DFT results

Compound, Space group, Case, Method, Density of states within about 0.2 eV of the Fermi level [states/eV per atom]
GaBNSb, P3m1, "(11-20) surface, 5.2 Å film", DFT (PBE), 0.141